Calculated properties

- Zn3InAlSe3S3 in P1, No. 1: HSE (remark: doubtful: it includes the strain energy of another functional's geometry) mixing energy relative to Zn3InAlSe6 and Zn3InAlS6 in the R3 structure 1.258 meV per atom